DFT results

With DFT-r2SCAN, we obtain for NaLi₂CdTl₂ [P4/mmm] a plasma energy in r2SCAN of 7.18 eV, a resistivity at 300 K of a square wire 8 nm wide in r2SCAN of 22.0 μΩ cm, a phonon-limited resistivity at 77 K by Ziman's formula in r2SCAN of 3.90 μΩ cm, a rise of the phonon-limited resistivity with temperature at 300 K in r2SCAN of 0.34 % per K, a Drude lifetime of the electrons at 300 K in r2SCAN of 5.5 fs and a ratio of the highest to the lowest resistivity by direction in r2SCAN of 1.6.

Calculations on La₂Re₂I [P6₃/mmc] with DFT-r2SCAN yield a plasma energy in r2SCAN of 2.55 eV, a resistivity at 300 K of a square wire 8 nm wide in r2SCAN of 73.4 μΩ cm, a phonon-limited resistivity at 77 K by Ziman's formula in r2SCAN of 16.34 μΩ cm, a rise of the phonon-limited resistivity with temperature at 300 K in r2SCAN of 0.35 % per K, a Drude lifetime of the electrons at 300 K in r2SCAN of 8.8 fs and a ratio of the highest to the lowest resistivity by direction of 13.82.